* Hf2GaN [R-3m]: mBEEF (remark: doubtful: it includes the strain energy of another functional's geometry) enthalpy of formation -1.14 eV atom⁻¹